At the r2SCAN+rVV10 level, B on Te's site in BiSbTe3 (P2/m) (an ordered alloy, on the 2n site with 1 Sb + 2 Bi neighbours at a mean 3.04 Å) shows a QTAIM charge of the B atom with the defect in the -1 charge state of -0.47 e and a QTAIM charge of the B atom with the defect in the -3 charge state of -0.51 e.

At the r2SCAN+rVV10 level, the reaction Nb-O + CH3OH → Nb-OCH3 + H-O of one molecule with one Nb-O bond in amorphous Nb2O5 network (breaking one 3.39 Å bond, chosen for its low saddle-point energy, between an attacked Nb with 5 O ligands and a leaving O linking 2 Nb at 113° and 134° to the bond) (remark: a learned potential made the glass; other bonds change too; rough, as the saddle's unstable mode wasn't resolved; the attacked bond doesn't fully break; counted from a lower form of the glass) shows a ZPE correction to the TS energy (relative to the gas-phase molecule and the empty glass) of 0.00 eV.

At the TASK on r2SCAN geometries level, Pmc21 MgZnO2 doped with 2.6×10^21 cm^-3 Mo on Zn sites (12.5% substitution) (ordered alloy host, neutral periodic dopants, undoped r2SCAN lattice kept, Wyckoff site symmetry m, no SOC) (remark: not checked against measurements; the host is distorted throughout the cell; another form is close in energy, and other methods may prefer it; the valence band edge is ill-defined) shows a theoretical ε̄_d(maj) − EV of the in-gap Mo d level, majority spin of 2.17 eV, a theoretical bottom of the majority-spin molybdenum d band inside the band gap above the valence-band edge of 1.75 eV, a theoretical E_top of the majority-spin Mo d gap level − E_VBM of 2.25 eV, a filling of the majority-spin molybdenum d level in the gap of 100 % and a localisation on the Mo atom of the majority-spin in-gap Mo d band of 67 %.

At the transition-state theory on r2SCAN+rVV10 level, the reaction Ta-N-H* + Si2Cl6 → Ta-N-Si(SiCl3)Cl2* + HCl (next cycle's ligand exchange; following N-H* + TaCl5 → N-TaCl4* + HCl and then N-TaCl4* + NH3 → N-TaCl3(NH2)* + HCl and then N-TaCl3(NH2)* + NH3 → N-TaCl2(NH2)2* + HCl and then N-TaCl2(NH2)2* + NH3 → N-TaCl(NH2)3* + HCl and then N-TaCl(NH2)3* + NH3 → N-Ta(NH2)4* + HCl; the grafted Ta is bonded to one NH of the surface; SiCl3 = trichlorosilyl) on β-Si3N4(0001) surface with 6.0 NH2/nm² and 6.0 NH/nm² (simulation cell of area 1.50 nm²) (remark: this method missed its lab check on barriers; a higher saddle may lie on the way) shows a log10 of the reaction rate per free site (s⁻¹) from the gas phase at 1 Torr and 300 °C of 2.4, a log10 of the reaction rate per free site (s⁻¹) from the gas phase at 1 Torr and 400 °C of 2.0, a log10(k/s⁻¹) from the adsorbed state at 100 °C of -1.7, a log10(k/s⁻¹) from the adsorbed state at 200 °C of 1.4, a log10(k/s⁻¹) from the adsorbed state at 300 °C of 3.4 and a log10(k/s⁻¹) from the adsorbed state at 400 °C of 4.9.

At the rev-vdW-DF2 level, an ordered monolayer of the phosphonic acid C6H6F9O3P (R-PO(OH)2 → RPO3H* + H*, R = 1H,1H,2H,2H-perfluorohexyl, H* on a surface anion) on clean anatase TiO2(101) surface (2.58 molecules/nm², 1 per cell) (remark: not checked against measurements) shows an average reaction energy per adsorbate (uncoated surface and gas as reference, negative = favourable) of -2.64 eV and a ΔE_rxn per unit area (vs uncoated surface + gas, negative if exothermic) of -6.8 eV/nm².

According to transition-state theory on r2SCAN+rVV10, the reaction Si-O + NH3 → Si-NH2 + H-O of one molecule with one Si-O bond in compacted amorphous SiO2 (attack at the Si of one SiO4 unit, 1.61 Å bond taken as typical, leaving O shared by 2 Si with a bridging angle of 148°) (remark: not checked against measurements; the glass is a bond-switching model; a higher saddle may lie on the way; no tunnelling or back reaction) has a log₁₀ A (pre-exponential factor A in s⁻¹, with zero-point correction, 900 °C) of 11.2.

At the PBEsol level, Au on Ta's site at the 1/2⟨111⟩ 71° mixed dislocation in Ta (Im-3m) (Burgers vector 1/2⟨111⟩, line along ⟨111⟩, glide plane (110), one defect per 8.5 Å of line) shows a shortest bond length of Au at the dislocation core of 2.63 angstrom, a net charge of Au at the dislocation core from Löwdin population analysis of 0.75 e, a distance from the dislocation core center to the most stable site of 1.4 angstrom and a ΔV/V (Voronoi) of its most favorable site in the clean core of -4.4 %.

According to ωB97X-D3(BJ), the gas-phase abstraction Ti(CH3)Cl3 + Cl → Ti(CH2)Cl3 + HCl has a C–H bond distance (reacting bond, first reactant) of 1.10 angstrom, a Mayer bond order (MBO) of the reactive C–H bond in the first reactant of 0.91, a first reactant's Hirshfeld charge on titanium of 0.45 e and a first reactant's Hirshfeld charge on carbon of -0.24 e.

At the HSE06 on r2SCAN geometries level, ZnSe:Li (F-43m, [Li] = 1.4×10²¹ cm⁻³, 6.25% of the Zn sublattice) (without spin-orbit coupling, periodic arrangement of neutral dopant atoms, undoped bulk r2SCAN cell dimensions) (remark: not checked against measurements) shows a shift of the valence band maximum on doping, referenced to the host atomic cores of 0.095 eV, a VBM spectral weight of 98 %, a VBM weight on Li of 0.6 %, a conduction-band shift ΔEc relative to the undoped crystal, aligned at the host cores of 0.201 eV, a remaining spectral weight at the bottom of the conduction band of 96 % and a Li contribution to the conduction band minimum of 0.6 %.

According to r2SCAN on HSE06 geometries, the vacancy-Sc pair (Va(Ga)–Sc(Ga)) in GaN (charge -2, spin 1/2, about C1 symmetry, nucleus: Sc with 4 N at 1.94 to 2.17 Å, part of the defect, 4.59 Å from the atom with the most spin) has a Voronoi spin population of the atom of 0.001 electrons.

According to optB88-vdW//rev-vdW-DF2, the dissociation of adsorbed SiH3N(CH3)2 into adsorbed SiH2N(CH3)2 and H on the Cl-covered, Si-terminated Mo3Si(110) surface (8.9 Cl nm⁻²) (A = 1.35 nm²) (remark: the same calculation in rev-vdW-DF2 missed its lab check on clean surfaces' barriers; the layer rearranges into a higher form than its reference, and a lower one may exist; it binds differently on the clean surface) has an ETS(covered) − ETS(clean), both relative to the gas phase of 3.27 eV.

At the HSE06 on r2SCAN geometries level, a Zn atom (bonded to 4 O; 3.63 Å from the defect) at an O vacancy (charge +2; the missing O was bonded to 2 In and 2 Zn; nearest metals In at 2.2 Å, Zn at 2.5 Å, Zn at 2.5 Å, Zn at 2.9 Å and Zn at 3.2 Å) in In-Ga-Zn oxide (amorphous, 5:1:6 metal atomic ratio) (remark: such values missed their lab check; a learned potential made the glass; includes a lasting rearrangement of the glass) shows a QCC C_Q for Zn-67 of -21.0 MHz.

According to RPBE//rev-vdW-DF2, the elementary step MoBr4* + Si* ⟶ MoBr3* + SiBr* on Si-precovered Mo(110) at 10.7 Si per nm² (A = 1.12 nm²) (remark: an adsorbed state may be short-lived) has a reaction barrier referenced to the separately adsorbed reactants of 0.43 eV.

According to HSE06 on r2SCAN geometries, an In atom (neighbours O at 2.04, 2.09, 2.11, 2.13 and 2.24 Å; nearest metal Ga at 2.90 Å; 3.34 Å from the defect) at an O vacancy with one H 3.9 Å away (charge 0; as H on metal; the missing O was bonded to 1 In and 2 Ga; the metals nearest to the vacant site are Ga at 1.8 Å, In at 1.8 Å, Ga at 2.3 Å, In at 3.3 Å and Ga at 3.5 Å) in amorphous indium gallium oxide with an atomic In:Ga ratio of 1:5 (remark: not checked against measurements; a learned potential made the glass; this method's Ga and In couplings were 30 to 70% too small in two measured radicals; the isotropic part lacks core polarization; this form is never the stable one in HSE06) has a ¹¹⁵In isotropic hyperfine coupling constant of -39.0 MHz, a principal value of A(¹¹⁵In) with the smallest magnitude of -37.5 MHz, an intermediate-magnitude principal value of the ¹¹⁵In hyperfine tensor of -39.1 MHz and a principal hyperfine parameter Aii of ¹¹⁵In (largest in magnitude) of -40.3 MHz.

At the r2SCAN ΔSCF on r2SCAN+rVV10 geometries level, a Si atom (bonded to 2 H, and to O of the surface) of intact adsorbed SiH2 on Si(100)-(2×1) with one OH and one H coadsorbed on each dimer in a non-alternating arrangement along the row (0.85 nm⁻² coverage) (remark: not checked against measurements; the surface is metastable, as it has a lower form; at best metastable, as a reacted form is lower) shows a Si 2p3/2 binding energy shift relative to Si bonded to 2 H in gas-phase SiH2 of -3.90 eV, a ΔBE_initial(Si 2p3/2) vs. Si bonded to 2 H in SiH2(g) of -1.33 eV and a Si 2p3/2 final-state shift (screening part only) vs. Si bonded to 2 H in SiH2(g) of -2.57 eV.

According to HISS, H interstitial near the interfaces of ZrO2 on SiO2 on Si(001) (0.7 Å into the amorphous SiO2 from interface 2, the first interface of SiO2 with ZrO2, bonded to 1 O at charge +1, bonded to 2 Zr at charge -1, Fermi level at the VBM of Si, against H2 molecules) (remark: one site in one model; not checked against measurements) has a formation energy of the defect with charge q = +1 of -0.50 eV.

At the r2SCAN-D4//ωB97X-D3(BJ) level, the gas-phase silylation PtCl2(CO)2 + Si2Cl6 → Pt(SiCl3)Cl(CO)2 + SiCl4 (remark: not checked against measurements) shows an activation enthalpy ΔH‡ at 298 K for the singlet pathway from isolated reactants of 189.9 kJ/mol.

According to CCSD(T)//ωB97X-D3(BJ), the gas-phase dissociative ionization e⁻ + NbF5(NH3) → NbF5 + NH3⁺ + 2 e⁻ (remark: not checked against measurements) has a minimum energy thermochemically required for the reaction at 0 K of 11.37 eV.

At the optB86b-vdW level, a bilayer of α-In2Se3-type In2Te3 (fourfold side down) in AbBcA AbBcA stacking (bottom-up stacking notation, uppercase anions) (remark: not checked against measurements; rough, as the gap is nearly or fully closed; a layer's own planes slip at some shifts, so it may keep its form only by symmetry) shows a potential step (top vacuum minus bottom vacuum) of -1399.0 mV.

At the PBEsol level, TiAl (P4/mmm, #123) (L1₀, constant hydrostatic pressure of −2 GPa, tensile loading along [001], remaining stress components relaxed, stress and strain relative to the hydrostatically stretched reference) (remark: past the first instability in r2SCAN) shows a true tensile stress σ at ε = 20% of 21.4 GPa, a true tensile stress σ at ε = 22.5% of 23.3 GPa, a true tensile stress σ at ε = 25% of 24.9 GPa, a true tensile stress σ at ε = 27.5% of 26.1 GPa, a true tensile stress σ at ε = 30% of 26.9 GPa and a true tensile stress σ at ε = 32.5% of 27.4 GPa.

According to HSE06, the H-Ca pair (H(i)–Ca(Al)) in α-Al2O3 (lowest-energy structure taken separately for each charge) (remark: not checked against measurements) has a (2+/+) CTL above the VBM of 0.29 eV, a d(ET − EV)/dp, +2/+1 level of -16 meV/GPa and a pressure coefficient of the depth of the (+2/+1) charge transition level below the conduction band edge of 68 meV/GPa.

At the ωB97M-V/SMD//B3LYP-D4 level, the GeF3-NH2 + H3PO4 reaction in water (Ge–N cleavage, cluster model of an oxidized Ge nitride surface) (associative pathway, 3 additional explicit waters, etchant concentration 1 mol/L) (remark: this method missed its lab check) shows an activation free energy at 25 °C (largest rise from the reactants or any earlier minimum) of 90.8 kJ/mol and a log10(k_Eyring/s⁻¹) per bond at 25 °C with 1 mol/L etchant of -3.1.

According to ωB97X-D3(BJ), the gas-phase protolysis SiCl(CH3)3 + PH3 → CH3Si(CH3)2PH2 + HCl has an entropy of the singlet transition state for step 2 of 2 relative to the separated reactants at 298 K and 1 bar of -135.6 J/(mol K) and a zero-point energy contribution to the transition-state enthalpy relative to the separated reactants (singlet pathway, step 2 of 2) of 2.9 kJ/mol.

According to detailed balance with unit sticking on rev-vdW-DF2, HN(CH3)2 on Al/Ru-terminated RuAl(110) (remark: this method missed its lab check on binding energies) has a lg(k_des/s⁻¹) at T = 200 °C of 4.3, a lg(k_des/s⁻¹) at T = 300 °C of 6.4 and a lg(k_des/s⁻¹) at T = 400 °C of 7.9.

According to r2SCAN-D4/SMD//B3LYP-D4, HF-assisted hydrolysis of the Si–O bond in the SiO2 cluster model Si(OH)2F-OSi(OH)3 in aqueous solution (associative pathway, 3 additional explicit waters, etchant concentration 1 mol/L) (remark: this method missed its lab check) has an activation free energy at 25 °C (largest rise from the reactants or any earlier minimum) of 49.0 kJ/mol and a log10(k_Eyring/s⁻¹) per bond at 25 °C with 1 mol/L etchant of 4.2.

At the r²SCAN level, Fe on Pb's site in PbZrO3 (Pbam) (on the 4g site with 4 O neighbours at a mean 2.50 Å) (remark: this charge state isn't settled) shows a QTAIM charge of the Fe atom with the defect in the -4 charge state of 0.04 e.

At the r2SCAN on HSE06 geometries level, the Y-Ti pair (Y(Hf)–Ti(Hf)) in polar orthorhombic HfO2 (Pca21, #29) (charge 0, spin 1/2, about C1 symmetry, nucleus: Y with 7 O at 2.14 to 2.55 Å, part of the defect, 4.67 Å from the atom with the most spin) (remark: hardly checked against measurements for such a metal; a lower, rearranged state exists; the electron may be partly the host's own; the isotropic part lacks core polarization) shows an A_iso(⁸⁹Y) of -1.35 MHz and an anisotropic ⁸⁹Y hyperfine parameter b (A∥ = a + 2b) of -1.15 MHz.

At the HSE06 on r2SCAN geometries level, a Ga atom (bonded to 4 O at 1.82 to 1.91 Å) in amorphous indium gallium oxide with an atomic In:Ga ratio of 1:2 (quenched sample no. 7, free of defects) (remark: such values missed their lab check; a learned potential made the glass) shows a nuclear quadrupole coupling constant C_Q of ⁷¹Ga of -24.3 MHz.

According to HSE06 on r2SCAN geometries, an In atom (bonded to 5 O; to 6 O without the defect; 3.26 Å from the defect) at interstitial H (charge +1; as a hydroxyl; nearest metals Zn at 2.3 Å, In at 2.7 Å, Zn at 2.8 Å, In at 2.9 Å and Zn at 3.0 Å) in amorphous indium zinc oxide with an atomic In:Zn ratio of 1:2 (remark: such values missed their lab check, which had only other elements; a learned potential made the glass; includes a lasting rearrangement of the glass) has a C_Q (e²qQ/h) of ¹¹⁵In of 188 MHz.

According to optB88-vdW//rev-vdW-DF2, SiH2I2* → SiHI2* + H* on Co-precovered Co/Si-terminated CoSi(100) (20.5 Co/nm²) (A = 1.17 nm²) (remark: the same calculation in rev-vdW-DF2 missed its lab check on clean surfaces' barriers; the saddle is mainly another motion than the bond's breaking; it binds differently on the clean surface; the clean surface's value is doubtful; further bonds break past the saddle) has an ETS(covered) − ETS(clean), both relative to the gas phase of 0.47 eV.

According to r2SCAN-D4//ωB97X-D3(BJ), the vapor-phase conversion of TiHF3 and AlH3 into TiH2F2 and AlH2F by exchange of ligands (remark: not checked against measurements) has a molar reaction enthalpy ΔrH at T = 298 K of 39.5 kJ/mol.

According to PBEsol with a finer k-mesh on r2SCAN+rVV10 geometries, a shorted capacitor of polar (Pca21) Hf0.5Zr0.5O2 (001) between O-ended IrO2(100) electrodes (8 cation planes thick, ordered alloy, rutile IrO2 strained to fit the film, abrupt single-domain model, polarization counted from cubic fluorite, with 1/2 O removed for each outermost cation at its top interface, at the bottom electrode) (remark: the same calculation in r2SCAN+rVV10 missed its lab check; an electrode reconstructed; includes any change in the interface's bonding) has a change in electron Schottky barrier height on polarization reversal (P away from minus toward the electrode) of 2.04 eV.